When Mg2NbN3 (C2/c) (on the lattice of Mg2SbN3) is calculated with SOGGA, the computed E_gap is 1.3 eV.
When monoclinic SnPt3S8 (C2/m) (-1.2% biaxial strain parallel to (100)) is calculated with r²SCAN+rVV10, the computed E_gap is 1.1 eV.
When orthorhombic Ga2STe2 (Imm2) (+0.75% biaxial strain parallel to (100)) is calculated with LDA, the computed E_gap is 1.3 eV.
We ran HSE06 on Li3CoC4 (Immm) and found that its computed E_gap is 0.0 eV.
We ran r²SCAN+rVV10 on cubic NaSr4Ta3O12 (Im-3m) and found that its computed E_gap is 3.5 eV.
When rhombohedral Cd2STe (R3m) is calculated with HSE06, the computed E_gap is 0.8 eV.
When vacancy-ordered double perovskite Rb2SeBr6 is calculated with SCAN, the computed E_gap is 1.9 eV.
When MgMnTeO6 (P312) (at 6 GPa) is calculated with DD-r²SCANH (remark: not the ground state), the computed E_gap is 4.3 eV.
When monoclinic WP4 (C2/c) is calculated with HSE12s, the computed E_gap is 0.0 eV.
When monoclinic Al3SiCP2N (Pm) (with the lattice vectors of Ga3SiCP2N) is calculated with r²SCAN, the computed E_gap is 0.8 eV.
We ran PBEsol on tetragonal Nb3ZnIn2 (P4/mmm) (at 12 gigapascals) and found that its computed E_gap is 0.0 eV.
When hexagonal CrSnO2 (P6_3/mmc) (spiral magnetic structure, 90° turn angle) is calculated with PBEsol, the computed E_gap is 0.0 eV.
When cubic Pt7In (Fm-3m) is calculated with N12-SX, the computed E_gap is 0.0 eV.
When Sc2In2C (R-3m) is calculated with r²SCAN, the computed E_gap is 0.0 eV.
We ran r²SCAN on tetragonal Ti4CN (I-4m2) and found that its computed E_gap is 0.0 eV.
We ran HSE03+SOC on cubic Cs2NaZnF6 (Fm-3m) (+1% (111) biaxial strain, out-of-plane dimension fixed) and found that its computed E_gap is 0.0 eV.